First-principles data

At the DFT (PBEsol) level, BaScIrO<sub>6</sub> [P312] shows a transverse speed of sound in a polycrystal of 2.325 km/s and an elastic Debye temperature of 313.0 K.
At the SevenNet-0 (machine-learned potential) level, Co<sub>11</sub>NiZn<sub>4</sub>C<sub>2</sub> [I4mm] shows a transverse speed of sound in a polycrystal of 2.692 km/s and an elastic Debye temperature of 405.4 K.